First-principles data

One impact of a neutral 14.3 eV Xe atom on bare Pt(111) surface (θ_i = 45° from the normal, impact parameters b_1 = 1.31 Å and b_2 = 1.61 Å (both top-layer Pt), T_s = 0 K, depth = 0 at the topmost host atom, negative above) was studied in r2SCAN molecular dynamics (remark: one trajectory, not a mean), where its depth z of the projectile 90.4 fs into the simulation equals -1.59 angstrom, its depth z of the projectile 94.1 fs into the simulation equals -1.55 angstrom, its depth z of the projectile 131.2 fs into the simulation equals -1.81 angstrom, its depth z of the projectile 188.6 fs into the simulation equals -2.89 angstrom, its depth z of the projectile 245.5 fs into the simulation equals -4.03 angstrom and its depth z of the projectile 283.6 fs into the simulation equals -4.78 angstrom.
One impact of a neutral 50 eV Ar atom on clean Si(100)-p(2×2) with buckled dimers (incident along the normal, aimed at a point 0.1 Å from the middle of the widest gap between the top atoms, on a line that passes 2.00 Å from Si 1.4 Å below the top and 0.10 Å from Si 2.7 Å below the top, slab at 0 K, at the moment of the greatest force on the projectile) was studied in r2SCAN molecular dynamics (remark: the slab is thin for this impact; one trajectory, not a mean), where its instantaneous penetration depth of the projectile from the topmost host atom (negative above it) equals 1.55 angstrom.
Within r2SCAN molecular dynamics, one impact of a neutral 50 eV Ar atom on bare W(110) surface (normal incidence, impact parameters 0.87 Å to top-layer W and 0.84 Å to W at depth 2.1 Å, slab at 0 K, depth measured from the topmost host atom, positive inward) (remark: one trajectory, not a mean) is found to have a depth z of the projectile 0.8 fs into the simulation of -4.17 angstrom, a depth z of the projectile 5 fs into the simulation of -3.52 angstrom, a depth z of the projectile 9.2 fs into the simulation of -2.87 angstrom, a depth z of the projectile 13.4 fs into the simulation of -2.22 angstrom, a depth z of the projectile 17.7 fs into the simulation of -1.57 angstrom and a depth z of the projectile 22.9 fs into the simulation of -0.98 angstrom.
One impact of a neutral 5 eV Ar atom on (0001) surface of graphite (θ_i = 45° from the normal, impact parameters b_1 = 1.26 Å and b_2 = 0.43 Å (both top-layer C), T_s = 0 K, depth = 0 at the topmost host atom, negative above) was studied in r2SCAN molecular dynamics (remark: one trajectory, not a mean), where its depth z of the projectile 1.3 fs into the simulation equals -3.37 angstrom, its depth z of the projectile 15.6 fs into the simulation equals -2.88 angstrom, its depth z of the projectile 28.6 fs into the simulation equals -2.46 angstrom, its depth z of the projectile 44.2 fs into the simulation equals -2.10 angstrom, its depth z of the projectile 62.4 fs into the simulation equals -2.03 angstrom and its depth z of the projectile 80.6 fs into the simulation equals -2.22 angstrom.
Within r2SCAN molecular dynamics, one impact of a neutral 25 eV Ar atom on fluorinated (-111)-oriented surface of monoclinic-phase HfO2 with fluorine at 18.3 atoms per square nanometre (incident along the normal, aimed at a point 0.1 Å from the highest Hf atom, on a line that passes 0.54 Å from F 1.8 Å above the top and 0.10 Å from Hf at the top, slab at 0 K, depths below the host's highest atom, negative above it) (remark: one trajectory, not a mean) is found to have a depth z of the projectile 43.4 fs into the simulation of -1.96 angstrom, a depth z of the projectile 61.1 fs into the simulation of -1.79 angstrom, a depth z of the projectile 99.3 fs into the simulation of -2.50 angstrom, a depth z of the projectile 117.3 fs into the simulation of -2.99 angstrom, a depth z of the projectile 132.3 fs into the simulation of -3.44 angstrom and a depth z of the projectile 162.3 fs into the simulation of -4.37 angstrom.
One impact of a neutral 50 eV Ar atom on bare Cu(111) surface (launched straight down at a 0 K slab, toward a spot 0.1 Å from the highest Cu atom, on a line 0.10 Å from a top Cu and 1.36 Å from another Cu 2.1 Å below the top, depths counted down from the highest host atom, negative values lying above it) was studied in r2SCAN molecular dynamics (remark: one trajectory, not a mean), where its depth z of the projectile 0.8 fs into the simulation equals -3.97 angstrom, its depth z of the projectile 5 fs into the simulation equals -3.32 angstrom, its depth z of the projectile 9.2 fs into the simulation equals -2.67 angstrom, its depth z of the projectile 13.4 fs into the simulation equals -2.02 angstrom, its depth z of the projectile 17.8 fs into the simulation equals -1.38 angstrom and its depth z of the projectile 20.9 fs into the simulation equals -1.09 angstrom.
Within r2SCAN molecular dynamics, one impact of a neutral 5 eV Cl atom on single-layer MoS2 nanosheet (normally incident, aimed 1.44 Å from one top-layer S atom and 1.89 Å from another, substrate temperature 0 K, depths relative to the highest substrate atom, negative above it) (remark: one trajectory, not a mean) is found to have a depth z of the projectile 1.3 fs into the simulation of -3.43 angstrom, a depth z of the projectile 13 fs into the simulation of -2.80 angstrom, a depth z of the projectile 24.5 fs into the simulation of -2.17 angstrom, a depth z of the projectile 36.6 fs into the simulation of -1.55 angstrom, a depth z of the projectile 51 fs into the simulation of -1.06 angstrom and a depth z of the projectile 65.5 fs into the simulation of -1.08 angstrom.
Within r2SCAN molecular dynamics, one impact of a neutral 50 eV Ar atom on Si0.5Ge0.5(100)-(2×1):Cl surface with one Cl bonded to each dimer atom (incident along the normal, aimed at a point 0.1 Å from the middle of the widest gap between the top atoms, on a line that passes 1.85 Å from Ge 1.2 Å below the top and 0.23 Å from Ge 2.5 Å below the top, slab at 0 K, depths below the host's highest atom, negative above it) (remark: the slab is thin for this impact; one trajectory, not a mean) is found to have a depth z of the projectile 0.8 fs into the simulation of -4.56 angstrom, a depth z of the projectile 5 fs into the simulation of -3.91 angstrom, a depth z of the projectile 9.2 fs into the simulation of -3.26 angstrom, a depth z of the projectile 13.4 fs into the simulation of -2.61 angstrom, a depth z of the projectile 17.6 fs into the simulation of -1.96 angstrom and a depth z of the projectile 21.9 fs into the simulation of -1.31 angstrom.
One impact of a neutral 25 eV Ar atom on restructured amorphous Si3N4 with fluorine and NH (incident along the normal, aimed at a point 0.1 Å from the middle of the widest gap between the top atoms, on a line that passes 0.24 Å from H 1.7 Å below the top and 0.37 Å from N 2.5 Å below the top, slab at 0 K, depths below the host's highest atom, negative above it) was studied in r2SCAN molecular dynamics (remark: one trajectory, not a mean; a learned potential made the glass), where its depth z of the projectile 1.2 fs into the simulation equals -1.22 angstrom, its depth z of the projectile 7.1 fs into the simulation equals -0.57 angstrom, its depth z of the projectile 13 fs into the simulation equals 0.08 angstrom, its depth z of the projectile 19.7 fs into the simulation equals 0.75 angstrom, its depth z of the projectile 24.3 fs into the simulation equals 1.13 angstrom and its depth z of the projectile 27.8 fs into the simulation equals 1.36 angstrom.
One impact of a neutral 15 eV Ar atom on bare Ru(0001) (incident along the normal, aimed at a point 0.1 Å from the highest Ru atom, on a line that passes 0.10 Å from Ru at the top and 1.48 Å from Ru 2.0 Å below the top, slab at 0 K, depths below the host's highest atom, negative above it) was studied in r2SCAN molecular dynamics (remark: one trajectory, not a mean), where its depth z of the projectile 1.3 fs into the simulation equals -4.14 angstrom, its depth z of the projectile 8.9 fs into the simulation equals -3.49 angstrom, its depth z of the projectile 16.6 fs into the simulation equals -2.84 angstrom, its depth z of the projectile 24.3 fs into the simulation equals -2.19 angstrom, its depth z of the projectile 34.9 fs into the simulation equals -1.53 angstrom and its depth z of the projectile 54.8 fs into the simulation equals -2.12 angstrom.